Nb3Ta2 (space group Fmmm)
functional: DFT-r2SCAN
ΔH_f: 0.00 eV per atom

AmCu3SrBaO7 (space group Pmm2)
functional: r2SCAN+U
ΔH_f: -2.01 eV per atom

Co3Sr8N8 (space group C2/m)
functional: DFT-r2SCAN
ΔH_f: -0.70 eV per atom

AlCr6V5 (space group Immm)
functional: DFT-r2SCAN
ΔH_f: -0.02 eV per atom

TaPuCe2N5 (space group Cmc2_1)
functional: DFT-r2SCAN
ΔH_f: -1.53 eV per atom

NiPtAl2 (space group P4/mmm)
functional: DFT-r2SCAN
ΔH_f: -0.83 eV per atom

Zn4LaCa (space group Imm2)
functional: DFT-r2SCAN
ΔH_f: -0.36 eV per atom

YCoZn (space group Amm2)
functional: DFT-r2SCAN
ΔH_f: -0.15 eV per atom

Al4Au3RhLa2 (space group P-4m2)
functional: DFT-r2SCAN
ΔH_f: -0.84 eV per atom

Cs2TlCl3 (space group R-3c)
functional: r2SCAN+rVV10
ΔH_f: -1.90 eV per atom

C3H11N11O3 (space group P-1)
functional: r2SCAN+rVV10
ΔH_f: -0.05 eV per atom

Co2YLa (space group Pmc2_1)
functional: DFT-r2SCAN
ΔH_f: -0.01 eV per atom

MoCaKCl6 (space group P-31c)
functional: r2SCAN+U+rVV10
ΔH_f: -2.00 eV per atom

LaCa2SrSe4 (space group P2/m)
functional: r2SCAN+rVV10
ΔH_f: -2.29 eV per atom

La6Ge3N2 (space group I4/mmm)
functional: DFT-r2SCAN
ΔH_f: -1.14 eV per atom

KSrZnF6 (space group Imma)
functional: DFT-r2SCAN
ΔH_f: -2.96 eV per atom